Simulation summary

HSE06 on r²SCAN+rVV10 geometries gives a free-standing (011) film of 3 cation layers cut from non-polar orthorhombic (Pbcn) Hf0.5Zr0.5O2 (indexed on a 4.9 × 5.7 × 5.2 Å cell, Hf and Zr in alternate planes, bare) (remark: not checked against measurements; it may have no barrier to the lower form; only metastable; the k-mesh can miss a band edge) an ionisation energy I measured to the upper of the slab's two vacuum levels of 7.76 eV, a lower of the two faces' vacuum levels minus the valence band edge energy of 7.31 eV, an electron affinity Eea of the termination with the higher vacuum energy of 2.93 eV, a lower-vacuum-level-side electron affinity of 2.48 eV and a theoretical energy band gap (counting any surface states) of 4.83 eV.
one-shot HSE06 on r²SCAN+rVV10 orbitals and geometries predicts that an isolated slab with 6 metal-atom layers built from bulk ferroelectric Pca21 HfO2 in the (001) orientation (polar direction [001], N substituting for lattice O (positive face) and adsorbed H⁺ (negative face), each at 1 per 26 Å² cell) (remark: not checked against measurements; sensitive to the arrangement of H; the k-mesh can miss a band edge) has an IP of the P+ surface of 7.64 eV, an ionisation energy at the polarisation's negative face of 7.08 eV, a χ (P⁺ surface) of 2.85 eV, an electron affinity χ of the negatively poled surface of 2.28 eV and a theoretical energy band gap (counting any surface states) of 4.80 eV.
r²SCAN+rVV10 gives a slab model of the antipolar orthorhombic Pbca ZrO2 (011) surface (free-standing, 12 cation layers) (indices defined for lattice constants 10.1, 5.3, 5.1 Å, nothing adsorbed) (remark: not checked against measurements; the k-mesh can miss a band edge) an IP (average of both sides) of 6.63 eV, an EA (average of both surfaces) of 2.48 eV and a theoretical energy band gap (counting any surface states) of 4.16 eV.